Compound & Symmetry & Method & Calculated E$_g$ (direct) [eV] \\
\hline
trigonal BaSr$_2$MgGe$_2$O$_8$ & No. 164 & HSE06@PBE & 5.467 \\
rhombohedral LiInNCl & No. 160 & r²SCAN & 1.443 \\